When Ru at the Σ11 (332)[1-10] symmetric tilt grain boundary in fcc Cu (one solute atom per 1.20 nm²) is calculated with PBEsol (remark: only its sign in r2SCAN was checked against measurements), the Rice-Wang change in the work of separation per solute atom (negative if embrittling) (solute left where the cleavage finds it) is 0.49 eV.

When the gas-phase reaction GaH2Cl → GaH2 + Cl is calculated with a collision-limit estimate on r²SCAN-D4//PBE0-D3(BJ) (remark: not checked against measurements), the log10 of an upper bound on the high-pressure rate constant in s⁻¹ (200 °C) is -32.4, the log10 of an upper bound on the high-pressure rate constant in s⁻¹ (300 °C) is -23.9 and the log10 of an upper bound on the high-pressure rate constant in s⁻¹ (400 °C) is -18.0.

We ran r²SCAN ΔSCF on r²SCAN+rVV10 geometries on a surface Mg atom (bonded to 5 O, and to N of the adsorbate; level with the adsorbate-free surface's top heavy atom) beside reacted trisilylamine (rearranged) on pristine MgO (100) facet (0.71 nm⁻² coverage) (remark: its lab check passed, but had no case like this; other products may be lower) and found that its core-level Mg 2p3/2 binding-energy shift (relative to the substrate's own line) is 0.34 eV, its initial-state part of the Mg 2p3/2 shift (relative to the substrate's own line) is 0.28 eV and its final-state (screening) part of the Mg 2p3/2 shift (relative to the substrate's own line) is 0.06 eV.

When the reaction Ir(acac)2* → Ir(CH3C(O)CHC(CH2)O)(acac)* + H* on Al/Ir-terminated IrAl(110) (acac: acetylacetonate) is calculated with r²SCAN+rVV10//rev-vdW-DF2 (remark: this method puts whole depositions too far uphill), the reaction energy (each species adsorbed separately) is -0.71 eV.

When an In atom (bonded to 5 O; 3.61 Å from the defect) at interstitial H (charge +1; as a hydroxyl; nearest metals In at 2.6 Å, In at 2.7 Å, In at 2.7 Å, Ga at 2.9 Å and In at 3.0 Å) in amorphous In-Ga-Zn oxide (In:Ga:Zn = 10:1:1) is calculated with r2SCAN (remark: not checked against measurements; a learned potential made the glass; without the cell's charged background, about 0.2 eV higher per unit of positive charge; with the core hole its sign may differ), the initial-state In 1s binding-energy shift (relative to its element's mean in the defect-free film) is 0.28 eV and the initial-state In 1s binding-energy shift (relative to the same atom without the defect) is 0.09 eV.

We ran r²SCAN molecular dynamics on one impact of a neutral 50 eV Ar atom on surface obtained by adding 13.5 F atoms per nm² to pristine Si(100) with tilted dimers in p(2×2) order (incident at 75° from the normal, on a line that passes 1.42 Å from F 0.9 Å above the top and 1.69 Å from F 0.3 Å above the top, slab at 0 K, depths below the host's highest atom, negative above it) (remark: one trajectory, not a mean) and found that its kinetic energy of the slab (at 26 fs) is 0.19 eV, its kinetic energy of the slab (at 30.2 fs) is 0.20 eV, its kinetic energy of the slab (at 40.5 fs) is 1.18 eV, its kinetic energy of the slab (at 56.5 fs) is 3.35 eV, its kinetic energy of the slab (at 87.4 fs) is 2.01 eV and its kinetic energy of the slab (at 118.2 fs) is 2.11 eV.

We ran HSE06-D3(BJ) on r²SCAN+rVV10 geometries on a bilayer of MoSSe (Se-Mo-S from the bottom) on MoSe2 in AbA CbC stacking (sites lettered from the bottom, anions in capitals, strained to a common lattice) (remark: not checked against measurements) and found that its electrostatic potential step (vacuum above minus below) is -766.3 mV.

When the V_C–H complex in cubic ZrC (#225) (H coordinated by 6 Zr, vacancy formation energy included, H referenced to H2 gas and removed C to elemental C) is calculated with RPBE on rescaled r²SCAN geometries (remark: not checked against measurements), the solution energy (without zero-point energy) is 0.06 eV and the solution energy (with zero-point energy from r2SCAN) is 0.06 eV.

We ran r2SCAN on a Ga atom (neighbours O at 1.84, 1.89, 1.97 and 2.15 Å; H at 1.65 Å; nearest metal In at 3.03 Å; 1.65 Å from the defect) at an O vacancy holding one H (charge -1; as H on metal; the missing O was bonded to 1 In, 1 Ga and 1 Zn; nearest metals Ga at 1.7 Å, Zn at 1.9 Å, Zn at 2.9 Å, In at 3.2 Å and In at 3.6 Å) in amorphous InGaZnO4 of low density (5.24 g/cm³) (remark: not checked against measurements; a learned potential made the glass; it may ionize in a larger cell; metals trap two of the electrons, and in HSE06 such forms are almost never as stable as charge +1; without the cell's charged background, about 0.2 eV higher per unit of positive charge; with the core hole its sign may differ) and found that its initial-state Ga 1s binding-energy shift (relative to its element's mean in the defect-free film) is 0.12 eV and its initial-state Ga 1s binding-energy shift (relative to the same atom without the defect) is 0.36 eV.

We ran HSE06-D3(BJ)//r²SCAN+rVV10 with a CCSD(T) cluster correction on the etch step (*O)3Si(CH3) + HF(g) → (*O)2SiF(CH3) + *OH (HF breaking the Si-O back bond) on amorphous SiO2 with a surface Si-CH3 density of 4.1 nm⁻² (at the silicon atom originally bound to oxygen at 1.61, 1.64 and 1.66 Å and to carbon at 1.84 Å, with the 1.66 Å bond being cleaved, 1.45 nm² slab model) (remark: not checked against measurements; may include the release of crowding strain; one patch of a glass that a learned potential made; one site of one small amorphous model) and found that its reaction energy (from the separated reactants to the product) is -1.56 eV.

We ran scalar-relativistic ωB97M-V on an isolated pair of neutral Rh and Tl atoms (lowest electronic state found, relative to the separate atoms) (remark: not checked against measurements) and found that its interaction energy (0.4 Å apart) is 8154.1 eV, its interaction energy (0.45 Å apart) is 5686.4 eV, its interaction energy (0.5 Å apart) is 4085.7 eV, its interaction energy (0.6 Å apart) is 2262.2 eV, its interaction energy (0.7 Å apart) is 1306.2 eV and its interaction energy (0.8 Å apart) is 769.1 eV.

We ran optB88-vdW//rev-vdW-DF2 on the reaction CH2CHO* + O* → CHCHO* + OH* on Mo(321) (remark: the same calculation in rev-vdW-DF2 missed its lab check) and found that its activation barrier from the separately adsorbed reactants is 1.42 eV.

When CH2NH2(ads) → CH2NH(ads) + H(ads) on CoAl(110) with mixed Al/Co termination is calculated with RPBE//rev-vdW-DF2, the activation barrier from the adsorbed reactant is 0.90 eV.

We ran transition-state theory on rev-vdW-DF2//r²SCAN+rVV10 on H2 adsorbed on a full inhibitor layer of bis(dimethylamino)dimethylsilane (bound by SiMe2(NMe2)2 → SiC6H17N2* + ½ H2; 1.9 per nm²) on bare Ru(0001) (1.57 nm² cell, gas at 10 Pa) (remark: r2SCAN+rVV10 missed its lab check on layers' densities and losses; the reference surface relaxed to a lower form) and found that its log10 of the equilibrium fractional coverage by the intact molecule, ignoring reactions (250 °C) is -8.8.

We ran PBEsol ΔSCF on r²SCAN+rVV10 geometries on a surface O atom (bonded to 3 Ti, and to Si of the adsorbate; 0.1 Å above the adsorbate-free surface's top heavy atom) beside the adsorbed product of the step O-H* + SiMe3(NMe2) → O-SiMe3* + HNMe2 on TiN(111) slab capped by a complete O plane in place of the next N plane, with one O–H bond per three capping O atoms (1.08 nm⁻² coverage) (remark: its lab check passed, but had no case like this; an idealized termination; the product may have lower forms) and found that its core-level O 1s binding energy (from the Fermi level, calibrated to one measured line) is 531.62 eV.

We ran r²SCAN+rVV10 on a top Hf atom (originally bonded to 6 F) carrying 2 H (the surface has 2 F fewer) on HfF4 (100) (surface unit cell of 1.52 nm²) and found that its Bader charge of the Hf atom is 2.68 e, its total Bader charge of the ligands is -1.09 e, its outward displacement of the Hf atom is 0.01 Å, its length of the Hf atom's shortest bond to the surface is 2.11 Å and its number of the Hf atom's remaining bonds to the surface is 4.

We ran ωB97M-V//ωB97X-D3(BJ) on the gas-phase dissociation Pt(CO)2(CNMe) → Pt(CO)2 + CNMe (CNMe: methyl isocyanide) (remark: not checked against measurements) and found that its bond dissociation energy at 0 K is 1.13 eV.

When an MFM capacitor at V = 0 (film: Pca21 HfO2 (001), both electrodes: VN (111) with V termination) (abrupt-interface monodomain model, film of 8 cation planes numbered in the direction P points, VN (rock salt) epitaxially strained to the film, P vs. cubic fluorite) is calculated with r²SCAN+rVV10 (remark: not checked against measurements), the density of states at the Fermi level in cation plane 1 is 0.095 per eV per cation, the density of states at the Fermi level in cation plane 2 is 0.0040 per eV per cation, the density of states at the Fermi level in cation plane 3 is 0.00038 per eV per cation, the density of states at the Fermi level in cation plane 4 is 3.4e-05 per eV per cation, the density of states at the Fermi level in cation plane 5 is 5.7e-05 per eV per cation and the density of states at the Fermi level in cation plane 6 is 0.00066 per eV per cation.

When the reaction CH2CHCHCH2O* + O* → CH2CHCHCHO* + OH* on the Rh(211) surface is calculated with r²SCAN+rVV10//rev-vdW-DF2 (remark: not checked against measurements; the slab's lower magnetic state isn't used), the reaction energy (each species adsorbed separately) is -0.98 eV.

When interstitial Pd (Pd_i) diffusion in orthorhombic NiSi (#62) (lattice parameters b < a < c) is calculated with r2SCAN, the Bader charge of Pd (in the lowest state) is -0.70 e, the magnetic moment of Pd (in the lowest state) is 0.0 μB, the relaxation volume (in the lowest state) is 18.7 Å³, the shortest Pd-Si distance (in the lowest state) is 2.34 Å and the shortest Pd-Ni distance (in the lowest state) is 2.54 Å.

When gaseous WCp2H⁺ (triplet, cation of: bis(cyclopentadienyl)hydridotungsten) is calculated with ωB97M-V//ωB97X-D3(BJ) (remark: the singlet is spin-contaminated, so the true gap is probably about twice this), the electronic energy of the singlet relative to the triplet is 0.28 eV.

When B_Ga in cubic GaP (chemical potentials referenced to the elemental phases) is calculated with HSE06 (remark: not checked against measurements), the formation energy with Fermi level in mid gap is 1.33 eV, the most stable charge with Fermi level in mid gap is 0.00 e and the formation energy with Fermi level at valence band top (charge 0) is 1.33 eV.

We ran ωB97M-V//ωB97X-D3(BJ) on the fragmentation of gaseous BCl(NH2)⁺ to B(NH2)⁺ and a neutral Cl atom (remark: not checked against measurements) and found that its dissociation energy at 0 K is 5.98 eV.

We ran PBE0-D3(BJ)//ωB97X-D3(BJ) on gaseous ZrBr3 (name: zirconium tribromide) (remark: not checked against measurements; a ground state's spin is unsure) and found that its adiabatic electron affinity is 1.52 eV and its anion vertical detachment energy is 1.79 eV.